Computed values

Compound	System	Theory	Remark	Result
a-In-Zn-O (cation ratio In:Zn = 1:2)	O atom (bonded to 1 In and 3 Zn; 2.81 Å from the defect) at an O vacancy holding two H (charge +2; as one H on metal and a hydroxyl; the missing O was bonded to 2 In and 1 Zn; nearest metals Zn at 1.9 Å, In at 2.0 Å, In at 2.0 Å, In at 3.2 Å and Zn at 3.9 Å)	LAK on r2SCAN geometries	such values missed their lab check; a learned potential made the glass; the sign means little, as η is near 1	quadrupole coupling C_Q of ¹⁷O -2.32 MHz
amorphous-phase Ga2O3	O atom (of a hydroxyl; neighbours Ga at 1.85 Å (which has 4 O), Ga at 1.93 Å (5 O); H at 1.021 Å; 1.02 Å from the defect) at interstitial H (charge +1; as a hydroxyl; nearest metals Ga at 2.3 Å, Ga at 2.3 Å, Ga at 2.5 Å, Ga at 2.5 Å and Ga at 3.1 Å)	HSE06 on r2SCAN geometries	such values missed their lab check; a learned potential made the glass	quadrupole coupling C_Q of ¹⁷O 6.01 MHz; field-gradient asymmetry η 0.44
a-In-Zn-O (cation ratio In:Zn = 2:1)	O atom (bonded to 2 In and 2 Zn; 3.61 Å from the defect) at an O vacancy with one H 3.3 Å away (charge -1; as H on metal; the missing O was bonded to 3 In and 1 Zn; the metals nearest to the vacant site are In at 1.8 Å, In at 1.9 Å, In at 2.0 Å, In at 3.4 Å and In at 3.5 Å)	LAK on r2SCAN geometries	such values missed their lab check; a learned potential made the glass; metals trap two of the electrons, and in HSE06 such forms are almost never as stable as charge +1	quadrupole coupling C_Q of ¹⁷O -4.34 MHz
a-Ga-Zn-O (cation ratio Ga:Zn = 1:2)	O atom (bonded to 1 Ga and 2 Zn; 2.22 Å from the defect) at interstitial H (charge +1; as a hydroxyl; nearest metals Zn at 2.5 Å, Ga at 2.5 Å, Zn at 2.6 Å, Zn at 2.9 Å and Zn at 3.1 Å)	HSE06 on r2SCAN geometries	such values missed their lab check; a learned potential made the glass	quadrupole coupling C_Q of ¹⁷O -4.35 MHz
amorphous indium gallium zinc oxide with an atomic ratio of In:Ga:Zn = 1:3:6	O atom (bonded to 1 Ga and 2 Zn; 3.74 Å from the defect) at interstitial H (charge +1; as a hydroxyl; nearest metals Zn at 2.4 Å, Zn at 2.4 Å, Zn at 2.6 Å, Ga at 2.8 Å and Zn at 2.8 Å)	HSE06 on r2SCAN geometries	such values missed their lab check; a learned potential made the glass; includes a lasting rearrangement of the glass; the sign means little, as η is near 1	quadrupole coupling C_Q of ¹⁷O -3.95 MHz
amorphous indium gallium zinc oxide with an atomic ratio of In:Ga:Zn = 1:2:1	O atom (bonded to 3 In and 1 Ga; to 2 In and 1 Ga without the defect; 2.92 Å from the defect) at an O vacancy holding two H (charge 0; as two H on metals; the missing O was bonded to 2 In, 1 Ga and 1 Zn; nearest metals Zn at 2.1 Å, In at 2.2 Å, Ga at 2.3 Å, In at 2.4 Å and In at 3.3 Å)	r²SCAN	such values missed their lab check; a learned potential made the glass	quadrupole coupling C_Q of ¹⁷O -2.63 MHz; field-gradient asymmetry η 0.26
amorphous indium gallium zinc oxide with an atomic ratio of In:Ga:Zn = 2:1:2	O atom (bonded to 1 In and 3 Zn; 3.81 Å from the defect) at two interstitial H from a split H2 (charge 0; as one H on metal and a hydroxyl; the metals nearest to either H are In at 1.9 Å, Zn at 2.4 Å, Zn at 2.4 Å, Zn at 2.5 Å and Zn at 2.5 Å)	LAK on r2SCAN geometries	such values missed their lab check; a learned potential made the glass	quadrupole coupling C_Q of ¹⁷O 1.11 MHz
amorphous InGaZnO4	O atom (bonded to 2 In and 2 Zn; 3.22 Å from the defect) at an O vacancy with one H 3.5 Å away (charge -1; as H on metal; the missing O was bonded to 3 In and 1 Ga; the metals nearest to the vacant site are In at 1.6 Å, In at 1.8 Å, In at 2.2 Å, Zn at 3.5 Å and Ga at 3.6 Å)	LAK on r2SCAN geometries	such values missed their lab check; a learned potential made the glass; metals trap two of the electrons, and in HSE06 such forms are almost never as stable as charge +1	quadrupole coupling C_Q of ¹⁷O -2.25 MHz